With r2SCAN on r2SCAN+rVV10 geometries, we obtain for the reaction Na-O + H2O → Na-OH + H-O of one molecule with one Na-O bond in amorphous Na2Si2O5 (at one 2.48 Å bond picked for a low transition state, with the attacked Na bonded to 4 O, and the leaving O to 1 Si and 3 Na at angles of 96°, 120° and 121° to the bond) (remark: barely checked against measurements; a learned potential made the glass; other bonds change too; probably about 0.2 eV too low, to judge by coupled cluster on molecules; the search is unsure in glasses with a metal; leaves out any barrier to the bond's final parting; includes a lasting rearrangement of the glass) a transition-state energy relative to the gas-phase molecule and pristine glass of -0.54 eV. With r2SCAN, we obtain for Mg incorporated on the Si sublattice (Mg$_{\mathrm{Si}}$) in alpha-quartz silicon dioxide (ground-state structure at each charge state q) (remark: not checked against measurements) a relaxation volume for q = -2, E$_F$ at the VBM of 14.9 Å^3, an Ω$_{rel}$ for q = -2 with E$_F$ at the conduction-band minimum of -14.9 Å^3, a gradient of formation energy against tensile biaxial strain, (001) plane, charge -2, p-type limit (E$_F$ at VBM) of -80 meV/%, a strain derivative of the defect formation energy for uniaxial stress along [100] (tensile strain positive), charge state -2, E$_F$ at the VBM, minimum over defect orientations of -50 meV/% and a formation energy change per unit tensile strain under [100] uniaxial stress, highest value over orientations, q = -2, E$_F$ at the valence band maximum of 1 meV/%. Calculations on one Zr atom on free-standing pristine monolayer 1T-PtS2 with HSE06+rVV10 on r2SCAN+rVV10 geometries (remark: not checked against measurements; a trap on the path costs more to leave) yield an energy barrier for passing through the monolayer from the landing site of 0.85 eV. With rev-vdW-DF2, we obtain for loss of one H atom from adsorbed CH$_3$NH to the surface, forming CH$_2$NH* and H*, on Si-terminated CoSi$_2$(111) a C–H distance in the transition state, breaking bond of 1.80 Å, an imaginary frequency of the transition state (magnitude, rigid slab) of 494 cm-1, a transition-state net Bader charge of the adsorbate of -0.81 e and an E$_{ZPE}$(TS) − E$_{ZPE}$(IS) of -0.18 eV. With PBEsol, we obtain for perovskite-type CaHfO$_3$ ((111) film biaxially strained by -2%, P21/c structure, pseudo-cubic cell with a ≤ b ≤ c, single domain, clamped at constant strain, 0 K) (remark: not checked against measurements) a minimum eigenvalue of the total (electronic + ionic) dielectric tensor of 23.5, an intermediate principal value of the static permittivity tensor of 24.0 and an ε$_{static}$ (largest eigenvalue) of 35.6. Calculations on aqueous [Ge(C6H4O2)2(H2O)2] (octahedral, singlet, ligand bound by 4 phenolic O; ligand, in any protonation state: catecholate) with B3LYP-D4/C-PCM with no outer waters yield a r(O–H) for the most positive H of 0.974 Å, an E$_{ZPE}$ of 594.5 kJ/mol and a CN(Ge) of 6. Calculations on gaseous Ta(NEt)I2 (name: (ethylimido)diiodotantalum) with ωB97M-V//ωB97X-D3(BJ) (remark: not checked against measurements) yield an ionization energy (adiabatic) of 7.54 eV. With rev-vdW-DF2, we obtain for thiophene adsorbed on bare W(110) (intact molecule, surface coverage 0.88 nm^-2) (remark: at best metastable, as a reacted form is lower in r2SCAN+rVV10) a shortest C-W bond length between adsorbate and surface of 2.18 Å. With harmonic transition-state theory on r2SCAN+rVV10//rev-vdW-DF2, we obtain for SiH$_3$SiH$_2$SiH$_2$* → SiH$_3$SiH$_2$* + SiH$_2$* on Si-terminated RhSi(011) (MnP-type, b < a < c) (remark: the same calculation in rev-vdW-DF2 missed its lab check on barriers; an adsorbate has partly split; the saddle has no imaginary mode on a rigid slab) a common logarithm of the rate constant of the back reaction in s⁻¹ per site, at 300 °C and unit coverages of 0.9. With scalar-relativistic CCSD(T), we obtain for an isolated pair of neutral Cr and Ga atoms (lowest electronic state found, relative to the separate atoms) (remark: not checked against measurements) an interatomic potential energy U(r) at r = 0.25 Å of 7995.9 eV, an interatomic potential energy U(r) at r = 0.3 Å of 5183.8 eV, an interatomic potential energy U(r) at r = 0.35 Å of 3554.4 eV, an interatomic potential energy U(r) at r = 0.4 Å of 2505.4 eV, an interatomic potential energy U(r) at r = 0.45 Å of 1728.4 eV and an interatomic potential energy U(r) at r = 0.5 Å of 1218.0 eV. Calculations on CH2CNH adsorbed on Si-terminated IrSi(011) (axes b < a < c) with detailed balance with unit sticking on rev-vdW-DF2 (remark: this method missed its lab check on binding energies) yield a log10 k$_{des}$(200 °C) in s⁻¹ of -7.0, a log10 k$_{des}$(300 °C) in s⁻¹ of -2.5 and a log10 k$_{des}$(400 °C) in s⁻¹ of 0.6. With r2SCAN+rVV10//rev-vdW-DF2, we obtain for the reaction CH* → C* + H* on Al/Sc-terminated Al3Sc(111) (remark: not checked against measurements; an adsorbed atom has sunk below the surface) a ΔE of reaction with adsorbates at infinite separation of -0.31 eV. Calculations on the gas-phase dissociative electron attachment e⁻ + Ni(CO)3(OH2) → Ni(CO)2(OH2)⁻ (as loosely held pieces) + CO with r2SCAN-D4//ωB97X-D3(BJ) (remark: not checked against measurements; the double hybrid and the other functionals disagree) yield a 0 K thermochemical limit for the reaction of 0.85 eV. Calculations on dissolved Pt in Ti2N in P42/mnm (rich limits set by the pure elements or spontaneous vacancies, ignoring other compounds) with r2SCAN (remark: this method missed its lab check) yield an activation energy for Ti-vacancy-mediated diffusion at equilibrium under Ti-rich conditions, referenced to the most stable site of 6.06 eV and a N-rich equilibrium activation enthalpy of diffusion via V_Ti, with its most stable site as the zero of energy of 3.27 eV. Calculations on a layer of atomic H on the Si-terminated NiSi2(111) surface (H at a coverage of 9.8 × 10¹⁸ atoms m⁻²) with r2SCAN+rVV10 on rescaled rev-vdW-DF2 geometries (remark: the same calculation in rev-vdW-DF2 missed its lab check on pure metals) yield a mean adsorption energy per H atom (H taken from gaseous ½ H2, negative if exothermic) of -0.29 eV. With ωB97X-D3(BJ), we obtain for gaseous MeCN (name: acetonitrile) a Hirshfeld group charge of CH$_3$ of 0.18 e, a stockholder (Hirshfeld) charge on the C atom that carries no H of 0.07 e and a Hirshfeld charge on N of -0.25 e. With r2SCAN, we obtain for Au incorporated on the Si sublattice (Au$_{\mathrm{Si}}$) in disilicon dinitride oxide (Si$_2$ON$_2$) in Cmc2$_1$, #36 (remark: the spin is unsure) a local magnetic moment on the Au atom in charge state +2, within its PAW sphere of 0.16 μB, a local magnetic moment on the Au atom in charge state 0, within its PAW sphere of 0.26 μB and a local magnetic moment on the Au atom in charge state -2, within its PAW sphere of 0.40 μB. With RPBE//rev-vdW-DF2, we obtain for the surface reaction MoBr$_4$* + SiI$_3$* ⟶ MoBr$_3$* + SiBrI$_3$* on the Si-terminated Mo$_3$Si(110) slab (remark: this method puts whole depositions too far uphill) a ΔE of reaction with adsorbates at infinite separation of -0.04 eV. With r2SCAN molecular dynamics, we obtain for the recoil ejection of SiH from the surface of initially bare Si(100), with buckled dimers (p(2×2)), then modified (added H: 3.4 per nm²) (kick along the outward normal to the group SiH as a whole, which has 3 Si-Si bonds to the surface and whose Si lies 1.39 Å below the highest atom, 1.18 nm² cell at 0 K, one trajectory after a recoil of 9.649 eV) a potential energy gain after 6.85 fs of 1.05 eV, a potential energy gain after 14.2 fs of 3.11 eV, a potential energy gain after 22.88 fs of 5.06 eV, a potential energy gain after 32.7 fs of 6.10 eV, a potential energy gain after 44.52 fs of 6.14 eV and a potential energy gain after 59.79 fs of 6.67 eV. Calculations on the gas-phase reaction AlH2(CH3) → AlH + CH4 with CCSD(T)//PBE0-D3(BJ) (remark: not checked against measurements) yield an enthalpy of reaction at 298 K of 106.0 kJ/mol. With r2SCAN+rVV10, we obtain for Te-substitutional Co in freestanding ML 2H-MoTe$_2$ a stable defect charge q (E$_F$ = midgap) of 0.00 e. Calculations on an O atom (bonded to 4 In; 2.88 Å from the defect) at an O vacancy (charge 0; the missing O was bonded to 3 In; nearest metals In at 1.7 Å, In at 1.8 Å, In at 2.8 Å, In at 3.3 Å and In at 3.7 Å) in a-InZnO (In:Zn = 2:1) with HSE06 on r2SCAN geometries (remark: such values missed their lab check; a learned potential made the glass) yield a ¹⁷O quadrupolar coupling constant C_Q of -1.25 MHz. Calculations on heavily bismuth-doped germanium (Fd-3m, 3.12% of sites substituted, 1.4×10²¹ cm⁻³) (periodic neutral impurities, r2SCAN lattice of the undoped host, spin-orbit coupling neglected, conduction band minimum taken at the L point) with LAK on r2SCAN geometries (remark: not checked against measurements) yield an energy shift of the top of the valence band on doping, with the cores of the host atoms lined up of -0.054 eV, a Bloch spectral weight of the VB edge of 98 %, a Bi share of the VB edge of 4.6 %, a CBM shift upon doping, with host-core alignment of -0.135 eV, a CBM spectral weight of 96 % and a Bi-projected weight of the conduction-band edge of 3.8 %. Calculations on B3-type Al$_{0.67}$Sc$_{0.33}$N with Gd at 16.7% cation-site occupancy (fully relaxed, single Al$_{24}$Sc$_{16}$Gd$_8$N$_{48}$ SQS) with r2SCAN+rVV10 yield a V per cation of 25.69 Å^3. With rev-vdW-DF2, we obtain for NH$_3$ overlayer on Ti$_5$Si$_3$(0001) with both Si and Ti exposed (in-plane cell area 1.44 nm²) (remark: not checked against measurements) a mean adsorption energy per adsorbate at 6.3 per nm² (negative values mean binding) of -0.91 eV. With HSE06, we obtain for N on O's site in amorphous In-Zn oxide (In:Zn = 1:1) (remark: a learned potential made the glass; not checked against measurements, and a related check on crystals missed) a site-to-site standard deviation of the oxygen vacancy filling energy (from ½N$_2$, charge 0 → -1, E$_F$ at the conduction band minimum) of 0.34 eV and a site-to-site standard deviation of the oxygen vacancy filling energy (from ½N$_2$, charge +2 → -1, E$_F$ at the conduction band minimum) of 0.57 eV. With PBEsol, we obtain for the Σ25 (534)[11-2] symmetric tilt grain boundary in CsCl-type IrAl (remark: not checked against measurements) a work of separation of 3.62 J/m^2. Calculations on an O atom (bonded to 1 In and 2 Ga; 3.09 Å from the defect) at interstitial H (charge -1; as H on metal; nearest metals Ga at 1.8 Å, In at 2.0 Å, Zn at 2.3 Å, Ga at 2.9 Å and In at 3.2 Å) in amorphous InGaZnO4 with HSE06 on r2SCAN geometries (remark: such values missed their lab check; a learned potential made the glass; usually not the lowest form at this charge; includes a lasting rearrangement of the glass) yield a ¹⁷O quadrupolar coupling constant C_Q of 4.00 MHz. Calculations on Al(CH$_3$)Br(ads) → AlBr(ads) + CH$_3$(ads) on Mo(110) with harmonic transition-state theory on rev-vdW-DF2 (remark: this method missed its lab check on barriers; the barrier may be far too high, as the path may not begin at the reactant's lowest pose; no saddle, as the path falls straight to the products) yield a common logarithm of the rate constant of the back reaction in s⁻¹ per site, at 300 °C and unit coverages of 7.1. With LDA on r2SCAN+rVV10 geometries, we obtain for a freestanding (110) film of cubic-phase CeO$_2$ (fluorite, space group Fm-3m) with a thickness of 8 cation layers (1 O replaced by 2 Cl apiece on each surface per 42 Å² cell) (remark: not checked against measurements) a surface formation energy (mean of both faces, relative to the crystal and free HCl and H2O at 0 K) of 0.52 J/m^2, an energy relative to the bulk cubic (fluorite, Fm-3m) phase and free HCl and H2O at 0 K of 169.2 meV per cation, an energy of the exchange reaction between the bare film and HCl, evolving H$_2$O, per O replaced by 2 Cl (negative if exothermic) of -2.133 eV and an absolute vacuum-level difference between the two surfaces of 0.00 eV. Calculations on In$_3$Mg in Pm-3m, #221 ((110) single crystal, transport along [001], fully diffuse surface scattering (p = 0)) with r2SCAN + a Boltzmann size-effect model (remark: not checked against measurements; its bulk resistivity comes from a calculation that missed its lab check) yield a ρ$_{film}$ (5 nm, 295 K) of 17.9 uOhm cm, a ρ$_{film}$ (10 nm, 295 K) of 13.1 uOhm cm and a ρ$_{film}$ (20 nm, 295 K) of 10.4 uOhm cm. With HSE06, we obtain for nitrogen incorporated in place of oxygen in an amorphous oxide of In, Ga and Zn in the atomic ratio 2:3:1 (O site with initial bond lengths O–Ga = 1.88 and 2.02 Å, O–Zn = 2.12 Å, O–In = 2.22 Å) (remark: a learned potential made the glass; not checked against measurements, and a related check on crystals missed; one site in one model) a (+/−) level relative to the valence band maximum of 1.40 eV.